Simulation summary

When a neutral Mo monovacancy in Ta3W2Mo (Pm) (36-atom supercell, referenced to the pure elements) is calculated with DFT-PBEsol, the ΔEf is 4.10 eV.